| crystal | space group | functional | remark | mixing energy relative to Mg2Cd3Se5 and Mg2Cd3S5 in the Cm structure [meV/atom] |
|---|---|---|---|---|
| ordered Mg0.4Cd0.6Se0.6S0.4 | Cm, #8 | WC | doubtful: it includes the strain energy of another functional's geometry | 4.254 |